At the DFT-r2SCAN level, orthorhombic MnRhBi$_3$ (No. 65) shows a net magnetization of 0.00 μB per atom.
At the DFT-HSE06 level, orthorhombic Sr$_2$Fe$_2$O$_5$ (No. 69) shows a net magnetization of 0.00 μB per atom.
According to r2SCAN+rVV10, (ClOF2)(AsF6) (Pna21) has a net magnetization of 0.00 μB per atom.
At the r2SCAN+U level, monoclinic Na$_2$MgGeO$_4$ (No. 10) shows a net magnetization of 0.00 μB per atom.
According to r2SCAN+U+rVV10, O1-NiO$_2$ (No. 164) has a net magnetization of 0.00 μB per atom.
According to r2SCAN+U, monoclinic TiV$_3$O$_9$ (No. 12) (remark: the magnetic order is undecided) has a net magnetization of 0.08 μB per atom.
According to DFT-r2SCAN, cubic SrPt$_2$ (No. 227) has a net magnetization of 0.00 μB per atom.
According to r2SCAN+rVV10, monoclinic Sr$_3$Al$_2$As$_4$ (No. 15) has a net magnetization of 0.00 μB per atom.